Computed values

Task: estimate the GGA-PBE result for a (001)-oriented AuGa surface in Pnma, No. 62 (9.7 Å film) (remark: doubtful).
Answer: density of states within about 0.2 eV of the Fermi energy 0.478 states/eV per atom